Simulation summary

Q: What does DFT-HSE06 give for the monoclinic MnSn₂Te₄ (100) surface (C2/m) (6.8 Å thick)?
A: The calculated band gap is 0.0 eV.

Q: What does HLE17 give for the tetragonal CuFeHf₂ (110) surface (P4/mmm) (8.8 Å thick)?
A: The net magnetic moment is 0.0 μB per atom.

Task: estimate the r2SCAN+SOC result for the monoclinic Al₃Cu₂Sr₄ (110) surface (C2/m) (15.5 Å thick).
Answer: work function 2.6 eV

Q: What does N12 give for a neutral N interstitial (Nᵢ) in orthorhombic Mo₆Ta₅W (Immm) (supercell of 24 atoms)?
A: The density of states within about 0.4 eV of the Fermi level is 0.588 states/eV per atom.

Task: estimate the DFT-PBEsol result for the (100) surface of HgZnSe2 (Pna21) (10.7 Å film).
Answer: surface energy 0.2 J/m²

Q: What does DFT (LDA) give for rhombohedral S₃Se₃TiZr₂ (R3)?
A: The calculated band gap is 0.1 eV.

Q: What does TM give for 1T-Se₂Ti (remark: doubtful: the average over energy may be far from the value at the Fermi level itself, and can even change the other way)?
A: The density of states within about 0.4 eV of the Fermi level is 0.321 states/eV per atom.

Task: estimate the DFT-PBEsol result for neutral In on the Bi site (In_{Bi}) in monoclinic BiInO₄ (P2/c) (supercell of 24 atoms).
Answer: net spin moment of the cell 2 μB and largest spin moment on one atom 0.461 μB

Q: What does HSEsol give for the monoclinic Pb₃S₄Sn (010) surface (P2₁/m) (8.3 Å thick) (remark: doubtful: it includes the strain energy of another functional's geometry)?
A: The surface energy is 0.2 J/m².

Task: estimate the DFT-HSE06 result for a (10-10) film of CsVMo2O8 (about 15 Å thick).
Answer: net magnetic moment 0.2 μB per atom

Task: estimate the DFT-HSE06 result for the (311) surface of L12 TaCo3 (Pm-3m) (4.3 Å film).
Answer: net magnetic moment 0.9 μB per atom

Q: What does DFT-r2SCAN give for the (110) surface of Co2Ni3Al2 (C2/m) (9.8 Å film) (remark: doubtful: it includes the strain energy of another functional's geometry)?
A: The surface energy is 2.4 J/m².

Task: estimate the DFT-HSE06 result for neutral Mg on the S site (Mg_{S}) in monoclinic FMgNaO₄S (C2/c) (supercell of 32 atoms).
Answer: calculated widest gap near the Fermi level 3.224 eV, calculated gap between filled and empty levels 1.882 eV, net spin moment of the cell 2 μB and largest spin moment on one atom 0.704 μB

Task: estimate the DFT-r2SCAN result for the rutile O₂V (100) surface (9.1 Å thick).
Answer: surface energy 0.7 J/m²

Q: What does DFT-HSE06 give for the tetragonal Ru₅V₄Zr (110) surface (P4/mmm) (8.4 Å thick) (remark: doubtful: it includes the strain energy of another functional's geometry)?
A: The surface energy is 2.6 J/m².

Q: What does DFT-PBEsol give for a substitutional As impurity at the Se site (As_{Se}) (next to 1 Mn, 1 Nb and 2 V) in triclinic MnNbSe₄V (P1) (substituted fraction x = 1/16)?
A: The lattice constant a is 6.785 Å, the lattice constant b is 6.863 Å, the lattice constant c is 7.062 Å, the mean distance from the doped site to its 4 nearest neighbours is 2.476 Å and the change in volume per atom is -0.739 %.

Task: estimate the optPBE-vdW result for the NaCl-type AsNp (001) surface (14.3 Å thick) (remark: doubtful: the cell isn't fully relaxed).
Answer: net magnetic moment 1.9 μB per atom

Task: estimate the MACE-MPA-0 (machine-learned potential) result for hexagonal Au₂InSb (P-6m2).
Answer: volume 24 Å³ per atom

Task: estimate the DFT-PBEsol result for Zn substituting for Ge in Ni5GeSi (P4/mmm) (1 in 4).
Answer: density of states within about 0.4 eV of the Fermi level 0.806 states/eV per atom

Task: estimate the PET-MAD-S 1.6 (machine-learned potential) result for YScAu2Ge2 (P3m1).
Answer: elastic constant C44 54.43 GPa, Poisson's ratio (Hill average) 0.306, longitudinal speed of sound in a polycrystal 4.089 km/s, transverse speed of sound in a polycrystal 2.162 km/s and elastic Debye temperature 266.1 K

Task: estimate the DFT-HSE06 result for Ni3Sb (I4/mmm).
Answer: calculated band gap 0.0 eV

Task: estimate the r2SCAN+rVV10 result for a sheet of Hf4S7Se (Cm) (1 layer).
Answer: hole mass (harmonic mean over directions) 0.255 m_e

Task: estimate the DFT (LDA) result for the rhombohedral Se₃Ti₂ (10-11) surface (R-3c) (5.2 Å thick) (remark: doubtful: it includes the strain energy of another functional's geometry).
Answer: surface energy 0.7 J/m²

Task: estimate the HISS result for the rhombohedral Cr₇Nb₆ (10-11) surface (R-3m) (4.2 Å thick).
Answer: calculated band gap 0.0 eV